- a free-standing (110) film of 4 cation layers cut from tetragonal (P42/nmc) Hf0.5Zr0.5O2, indexed on a 3.6 × 3.6 × 5.2 Å cell, Hf and Zr in alternate planes, bare, held to its symmetry: r2SCAN+rVV10 (remark: not checked against measurements; keeps its phase only while its symmetry is held) γ_surf (mean of both faces) 2.40 J m-2, E_rel (reference: bulk monoclinic P21/c) 1079.2 meV per cation, energy relative to the most stable structure found for this film 317 meV per cation, size of the vacuum-level shift from one face to the other 0.00 eV
- free-standing (100) slab of tetragonal (P42/nmc) ZrO2 with 5 cation layers, Miller indices referred to a 3.6 × 3.6 × 5.2 Å cell, clean surface: r2SCAN on r2SCAN+rVV10 geometries (remark: not checked against measurements) γ_surf (mean of both faces) 1.62 J m-2, E_rel (reference: bulk monoclinic P21/c) 835.7 meV per cation, parent bulk phase energy with the monoclinic (P21/c) bulk set to zero 79.8 meV per cation, size of the vacuum-level shift from one face to the other 0.00 eV
- a free-standing (100) film of 6 cation layers cut from monoclinic (P21/c) HfO2, with 1 × (O replaced by 2 Cl) on each face per 27 Å² cell: HSE06 on r2SCAN+rVV10 geometries (remark: not checked against measurements) γ_surf (mean of both faces, relative to the crystal and free HCl and H2O at 0 K) 1.08 J m-2, formation energy relative to bulk monoclinic P21/c and gas-phase HCl and H2O at 0 K 304.6 meV per cation, ΔE per O → 2 Cl exchange vs. the bare slab (HCl in, H2O out, negative if favorable) -1.266 eV, size of the vacuum-level shift from one face to the other 0.00 eV, IE shift vs. bare film (from bulk E_v, avg. of both faces) 0.69 eV